Calculations on a substitutional silicon impurity at the yttrium site in trigonal yttrium oxyfluoride with DFT (r2SCAN) yield a Q_Bader(Si), q = +1 of 3.28 e and a Q_Bader(Si), q = -1 of 1.69 e.
Calculations on a top Si atom (originally bonded to 4 O) carrying 1 CF3COO (the surface has 1 H on its O atoms) on amorphous SiO2 with 1.4 free OH per nm² (1.45 nm² cell) with r2SCAN+rVV10 (remark: one patch of a glass that a learned potential made; the site is in a strained three-membered ring; the surface is metastable, as it has a lower form) yield a net Bader charge on the Si atom of 3.35 e, a Q_Bader(ligands, total) of -0.87 e, an outward movement of the Si atom of -0.31 angstrom, a bond length from the Si atom to its nearest bonded surface atom of 1.59 angstrom and a number of bonds still linking the Si atom to the surface of 2.
Calculations on a top Si atom (originally bonded to 3 N and 1 F) carrying 1 CH3 (the surface has 1 F fewer) on β-Si3N4(0001) surface terminated with 6.0 F and 6.0 NH per nm² (1.50 nm^2 surface supercell) with r2SCAN+rVV10 yield a net Bader charge on the Si atom of 3.15 e, a Q_Bader(ligands, total) of -0.72 e, an outward movement of the Si atom of 0.07 angstrom, a bond length from the Si atom to its nearest bonded surface atom of 1.71 angstrom and a number of bonds still linking the Si atom to the surface of 3.
With DFT (r2SCAN), we obtain for Si on O's site in alpha-Ga2O3 (R-3c) (remark: may be far off, from a poor partition) a Q_Bader(Si), q = +6 of 3.32 e, a Q_Bader(Si), q = +4 of 2.93 e, a Q_Bader(Si), q = +2 of 1.43 e, a Q_Bader(Si), q = 0 of 0.95 e and a Q_Bader(Si), q = -2 of 0.66 e.
Calculations on Si_Ti in TiN(111)/o-Hf0.5Zr0.5O2/TiN(111) (O excess of 5.6 nm⁻²) (at interface 1 in the electrode's terminating plane, bound to 3 N + 3 O, defect density 6.3×10¹³ per cm²) with LAK (remark: one site in one model) yield a Q_Bader(Si) of 3.17 e.
Calculations on silicon in an interstitial position in baddeleyite (zirconia) with DFT (r2SCAN) yield a Q_Bader(Si), q = +4 of 3.29 e, a Q_Bader(Si), q = +2 of 2.10 e and a Q_Bader(Si), q = 0 of 1.00 e.
With DFT (r2SCAN), we obtain for a substitutional silicon impurity at the oxygen site in LiNbO3-type lithium tantalate a Q_Bader(Si), q = +6 of 3.31 e, a Q_Bader(Si), q = +4 of 2.38 e, a Q_Bader(Si), q = +2 of 1.27 e, a Q_Bader(Si), q = 0 of 0.25 e and a Q_Bader(Si), q = -2 of -1.09 e.
Calculations on a substitutional silicon impurity at the hafnium site in monoclinic hafnium oxide (P2_1/c, monoclinic) with DFT (r2SCAN) yield a Q_Bader(Si), q = +4 of 3.31 e, a Q_Bader(Si), q = +3 of 3.32 e, a Q_Bader(Si), q = +2 of 3.31 e, a Q_Bader(Si), q = 0 of 3.28 e, a Q_Bader(Si), q = -1 of 2.51 e and a Q_Bader(Si), q = -2 of 1.83 e.